Formula	Case	Theory	Remark	Result
Langmuir–Hinshelwood step H2O2* + Cl* → OOH* + HCl* on the (111) surface of Rh precovered with 6.0 Cl per nm²	lateral cell area: 1.01 nm²	rev-vdW-DF2	not checked against measurements; an adsorbed state may be short-lived	ΔE_rxn (species adsorbed separately) 0.96 eV
reaction EtCpH* → (EtCp)* + H* on Al-terminated Ni2Al3(10-11)	EtCpH: 1-ethylcyclopentadiene	rev-vdW-DF2	not checked against measurements	ΔE_rxn (species adsorbed separately) -0.25 eV
elementary step SiH2CH3* → CH3* + SiH2* over Mo/Si-terminated MoSi2(110) (tetragonal phase)	-	optB88-vdW//rev-vdW-DF2	not checked against measurements	ΔE_rxn (species adsorbed separately) 0.27 eV
SiClN(CH3)2* → N(CH3)2* + SiCl* on the Ni/Si-terminated NiSi(010) surface (b < a < c)	-	r2SCAN+rVV10//rev-vdW-DF2	not checked against measurements	ΔE_rxn (species adsorbed separately) 0.19 eV
H/Si(100)-(2×1) with H-Si-Si-H dimers	etch step H(g) → H (on the site's neighbour Si), with the surface's Si-Si parted (the first reaction of H• near the Si-Si back bond of (*Si)2(*SiH)SiH; biaxially strained by -2%), 1.14 nm² slab model	RPBE//r2SCAN+rVV10	not checked against measurements	reaction energy from separated reactants to product -0.87 eV
Si3H8* dissociation into SiH3SiH2SiH2* and H* on Si-terminated TaSi2(10-12) with 7.9 preadsorbed Br atoms per nm²	lateral cell area: 1.53 nm²	r2SCAN+rVV10//rev-vdW-DF2	not checked against measurements; the surface itself rearranges; an adsorbed state may be short-lived; it may split as it lands; the layer rearranges into a higher form than its reference, and a lower one may exist; the layer has a lower arrangement that the search missed; may include a further rebuilding of the surface	ΔE_rxn (species adsorbed separately) -0.09 eV
the reaction AlHF2* → AlF2* + H* on Pt(111)	-	optB88-vdW//rev-vdW-DF2	this method puts whole depositions too far uphill	ΔE_rxn (species adsorbed separately) -1.56 eV
conversion of adsorbed CH3CH2I to adsorbed CH2CH2I plus adsorbed hydrogen on Ir(111) covered beforehand by 1.9 hfac per nm²	1.61 nm² cell, hfac: hexafluoroacetylacetonate	r2SCAN+rVV10//rev-vdW-DF2	not checked against measurements	ΔE_rxn (species adsorbed separately) 0.00 eV